First-principles data

Q: What does ωB97M-V//r2SCAN+rVV10 give for H2 adsorbed on a full inhibitor layer of HCOOH (bound by HCOOH + OH* → CHO2* + H2O; 4.5 per nm²) on amorphous Al2O3 surface with an OH density of 7.2 nm⁻² (1.11 nm² cell) (remark: r2SCAN+rVV10 missed its lab check on layers' densities and losses; one patch of a glass that a learned potential made; the slab has a lower form)?
A: The energy change on adsorption of the intact molecule (negative if bound) is -0.10 eV.

Task: estimate the rev-vdW-DF2//r2SCAN+rVV10 result for tetrakis(dimethylamido)hafnium adsorbed on a full inhibitor layer of ethanethiol (bound by EtSH → C2H5S* + ½ H2; 6.3 per nm²), less one molecule per cell, on bare Ru(0001) (1.57 nm² cell) (remark: not checked against measurements).
Answer: energy change on adsorption of the intact molecule (negative if bound) -0.55 eV

Task: estimate the rev-vdW-DF2//r2SCAN+rVV10 result for bis(ethylcyclopentadienyl)ruthenium adsorbed on a full inhibitor layer of pivalic acid (bound by tBuCOOH + NH2* → C5H9O2* + NH3; 3.4 per nm²), less one molecule per cell, on amorphous Si3N4 with 4.3 NH2 and 4.3 NH per nm² (1.16 nm² cell) (remark: not checked against measurements; one patch of a glass that a learned potential made; the slab has a lower form).
Answer: energy change on adsorption of the intact molecule (negative if bound) -0.74 eV

Task: estimate the ωB97M-V//r2SCAN+rVV10 result for RuO4 adsorbed on a full inhibitor layer of (dimethylamino)trimethylsilane (bound by SiMe3(NMe2) + H* → SiC3H9* + C2H7N; 0.7 per nm²) on methyl-functionalized amorphous SiO2 (model of SiOCH) with 2.8 Si-CH3/nm² and 1.4 OH/nm² (1.45 nm² cell) (remark: not checked against measurements; one patch of a glass that a learned potential made; the slab may have a lower form).
Answer: energy change on adsorption of the intact molecule (negative if bound) -0.58 eV